formula, space group, case, functional, remark, ΔE_sub [eV]
BaPbSn2O6, #121, "Sc on the Sn site, 1/6 substitution", vdW-DF-C09, doubtful: it includes the strain energy of another functional's geometry, -4.28
CoNi2S4, I41/amd, "Bi substituting for Co, 1 in 4", PET-OMat-S (machine-learned potential), -, 2.29
NbMo3S7Se, #156, "Sb on the S site (site 6 of 7), 1/21 substitution", LDA, doubtful: it includes the strain energy of another functional's geometry, 2.12
SnGeSe4, #82, "Fe on the Sn site, 1/5 substitution", PBEsol, doubtful: it includes the strain energy of another functional's geometry, 1.44
TiSnSe4, #10, "P on the Se site (next to 1 Sn and 2 Ti), 1/16 substitution", LDA, -, 1.31
In3GaTe2Se2, #156, "Bi on the Te site (site 1 of 2), 1/8 substitution", LDA, doubtful: it includes the strain energy of another functional's geometry, 1.21
BaFe2Al9, P6/mmm, "Mn substituting for Fe, 1 in 4", r2SCAN, -, 0.21
LuNiZnIn, #216, "Ga on the Zn site, 1/8 substitution", PBEsol, -, -0.05
SiGe5C6, #157, "P on the C site (site 2 of 3), 1/18 substitution", PBEsol, -, 1.99
CSi5, #187, "As on the Si site (site 5 of 5), 1/30 substitution", SevenNet-0 (machine-learned potential), -, -0.35
aluminum orthoniobate, #60, "Sn on the Al site, 1/8 substitution", PET-OMat-S (machine-learned potential), -, 4.09
NbSiC2, P3m1, "Ta substituting for Nb (site 2 of 2), 1 in 8", r²SCAN+D3(BJ)-ATM, -, -0.17
trigonal elemental selenium, -, "substitutional Sb impurity, 1/27 substitution", PBE+D3(BJ), doubtful, -0.14
AlBN2, #8, "O on the N site (site 5 of 6), 1/18 substitution", MACE-MPA-0 (machine-learned potential), doubtful: it includes the strain energy of another functional's geometry, -3.31
Ge3Si3N8, #174, "Sb on the Si site, 1/6 substitution", PBE, doubtful: it includes the strain energy of another functional's geometry, 6.16
CaPd2Ge2, #139, "Si on the Ge site, at a (001) biaxial strain of -1.5% (ordered structure's axes), site fraction 1/10", PBE, -, -0.25